DFT results

Compound  Symmetry  System  Functional  Remark  Result
monoclinic Ga3B3As2Sb4  Cm, no. 8  -  HSEsol  doubtful: the step to a band edge, which was taken from another method's bands, may not hold here  theoretical Eg 0.0 eV
orthorhombic GeSi5  Imm2, no. 44  +1% uniaxial strain along [001]  CHGNet 0.3.0 (machine-learned potential)  without LO-TO splitting  highest phonon wavenumber at q = 0 (without LO–TO splitting) 385 cm-1
PbTeO3  P21/m  -1% uniaxial strain along [010]  r2SCAN+rVV10  -  theoretical Eg 2.6 eV
trigonal Ge3Si  P-3m1, no. 164  -  DFT-PBEsol  doubtful: the gap is so narrow that the bands may be crossed or inverted  theoretical Eg 0.1 eV